First-principles data

MgSc2Ir in P4/mmm; mBEEF; volume: 20.3 Å³ per atom